Computed values

When Janus SnSSe is calculated with vdW-DF-cx, the Voigt–Reuss–Hill shear modulus is 21.56 GPa, the modulus of elasticity (Hill average) is 53.70 GPa, the elastic modulus C$_{11}$ is 108.1 GPa, the elastic modulus C$_{12}$ is 28.45 GPa and the elastic modulus C$_{13}$ is 17.17 GPa.
We ran DFT (PBEsol) on ThOTe in P4/nmm and found that its Voigt–Reuss–Hill shear modulus is 62.40 GPa, its modulus of elasticity (Hill average) is 155.3 GPa, its elastic modulus C$_{11}$ is 188.9 GPa, its elastic modulus C$_{12}$ is 81.06 GPa, its elastic modulus C$_{13}$ is 71.64 GPa and its elastic modulus C$_{33}$ is 115.8 GPa.